Computed values

Formula, Space group, Functional, CIE L*, a* (CIELAB colour), b* (CIELAB color), CIELAB chroma
Mg1 Ta1 Zn2, "P4/mmm, no. 123", DFT (r2SCAN), 76, 2, -6, 6
SrYNi2In4, Amm2, DFT (r2SCAN), 77, 1, 1, 2
Mg2 Sc3 Zr2, "Cmmm, no. 65", DFT (r2SCAN), 80, 0.00, -1, 1
LaYMg6, R-3m, DFT (r2SCAN), 83, -5, -3, 5
Au2GaSn, Pmmn, DFT (r2SCAN), 91, -1, 3, 3
La2 P4 Pd3 Rh1, "P-4m2, no. 115", DFT (r2SCAN), 73, 0.00, 1, 1
Cu2 In1 Sn2, "C2/c, no. 15", DFT (r2SCAN), 92, -1, 1, 1
Au1 N1 Zr3, "Pm-3m, no. 221", DFT (r2SCAN), 78, -1, -3, 4
As2 Ca1 Co1 Ru1, "I-4m2, no. 119", DFT (r2SCAN), 76, -2, 11, 11
Cu2 Zn1 Zr2, "P4/mbm, no. 127", DFT (r2SCAN), 79, 0.00, 1, 1
Pt1 Tm2, "Pnma, no. 62", DFT (r2SCAN), 77, -3, 5, 6
EuAg2Al3, P6/mmm, DFT (r2SCAN), 83, -2, 8, 9
As1 Pd2 Sb1 Sr1, "I4/mmm, no. 139", DFT (r2SCAN), 73, 0.00, 9, 9
Au3 Ga4 La2 Ni1, "P-4m2, no. 115", DFT (r2SCAN), 80, -4, 9, 10
Cr2 Nb1 P1, "Cmcm, no. 63", DFT (r2SCAN), 78, 2, 0.00, 2
Ag2 Ga1 Mg8, "Immm, no. 71", DFT (r2SCAN), 91, -1, -1, 2